Simulation summary

[r2SCAN] ZrSb(010) in Cmcm: surface energy = 0.6 J/m2
[r2SCAN] Sr10As2S7(12-1) in P21/c (remark: perhaps lowered by a distortion): surface energy = 0.7 J/m2
[r2SCAN] NiCu2Al3(11-20) in P-3m1, NM calculation: surface energy = 1.3 J/m2
[r²SCAN+rVV10] 1T-MoS2(01-12) (remark: perhaps lowered by a distortion): surface energy = 0.3 J/m2
[r2SCAN] LiYO2(0001) in R-3m: surface energy = 0.4 J/m2
[r2SCAN] KNa2AuO2(110) in Ibam: surface energy = 0.5 J/m2
[r²SCAN+rVV10] OsTeS(111) in P213 (remark: may be polar): surface energy = 1.6 J/m2
[r²SCAN+U] Ni4PtO6 in Fddd, (010) surface: surface energy = 1.3 J/m2
[r2SCAN] MgGe2O5(100) in Cmcm: surface energy = 0.9 J/m2
[r2SCAN] Ca5MgWO6F6(100) in P1: surface energy = 0.7 J/m2
[r²SCAN+rVV10] KYTe2 in R-3m, (10-17) surface: surface energy = 0.5 J/m2
[r2SCAN] Li2PtSn(110) in F-43m: surface energy = 0.9 J/m2
[r2SCAN] Rb2CaSiO4 in Pca21, (010) surface: surface energy = 1.0 J/m2
[r2SCAN] 6H-AlN(11-21) (remark: may be polar): surface energy = 3.0 J/m2
[r2SCAN] BaPbTi2O6(114) in I4mm: surface energy = 1.0 J/m2
[r²SCAN+rVV10] LiPdIn2(331) in Fm-3m: surface energy = 1.0 J/m2
[r2SCAN] CoAlO3 in Pna21, (100) surface, no spin (remark: may be polar): surface energy = 2.7 J/m2
[r²SCAN+rVV10] Sn4TeS3(11-20) in R3: surface energy = 0.3 J/m2
[r2SCAN] La3Ni4(3-1-21) in R-3, NM calculation: surface energy = 0.8 J/m2
[r²SCAN+rVV10] Ca3MgTe4(01-18) in R-3m: surface energy = 0.4 J/m2
[r2SCAN] Y2Ge5 in Immm, (116) surface (remark: perhaps lowered by a distortion): surface energy = 0.9 J/m2
[r²SCAN+rVV10] Nb3Ru(110) in Fm-3m: surface energy = 2.9 J/m2
[r²SCAN+rVV10] Pt6CuPb in Fm-3m, (211) surface: surface energy = 1.8 J/m2
[r2SCAN] Mo15N16(010) in Cm: surface energy = 2.4 J/m2
[r2SCAN] TaFeRu2 in Fm-3m, (110) surface: surface energy = 2.8 J/m2
[r²SCAN+rVV10] KGaOS(010) in Cmcm: surface energy = 0.3 J/m2
[r2SCAN] Hf2GaAl(11-2) in C2/m: surface energy = 1.8 J/m2
[r2SCAN] W26C27 in Amm2, (051) surface: surface energy = 3.6 J/m2
[r²SCAN+rVV10] Ni3IrGe4(001) in Pm, NM calculation: surface energy = 1.9 J/m2
[r2SCAN] Pd2Pt3Al2 in Ibam, (110) surface: surface energy = 1.6 J/m2
[r²SCAN+rVV10] K2HgSnS4(110) in I-42m (remark: may be polar): surface energy = 1.0 J/m2
[r2SCAN] LaAgTa2O7(001) in P4122: surface energy = 1.3 J/m2